Simulation summary

| compound | space group | case | method | remark | result |
|---|---|---|---|---|---|
| Bi4S4I3Cl | P3m1 | - | rVV10 | - | mean electron mass 0.75 m_e |
| rhombohedral zirconium gallium carbide (Zr₂GaC) | R3̄m | - | PET-MAD-S 1.6 (machine-learned potential) | without LO-TO splitting | top optical phonon 569 cm-1 |
| Y2Co2RhGe | C2/m | - | PBEsol | - | density of states within about 0.4 eV of the Fermi level 0.925 states/eV per atom; shear modulus (Hill average) 52.85 GPa; Young's modulus (Hill average) 141.2 GPa; highest zone-centre vibration of the computed cell 291.8 cm⁻¹; energy of mixing from Y2Rh3Ge and Y2Co3Ge in the R-3m structure -0.591 meV/atom; Poisson's ratio (Hill average) 0.336 |
| orthorhombic Lu₃ScSe₃O₄ | Amm2 | at the lattice parameters of Lu₃ScS₃O₄ | r2SCAN | doubtful: the k-mesh, or the interpolation on it, may be too coarse | theoretical band gap 1.00 eV |